formula & space group & functional & remark & InAl3O6–InGa3O6 mixing energy (R3 endmembers as reference) [meV atom⁻¹] \\
\hline
InAl2GaO6 (indium aluminum gallium oxide) & R3 & HSE06 & doubtful: it includes the strain energy of another functional's geometry & 11.78 \\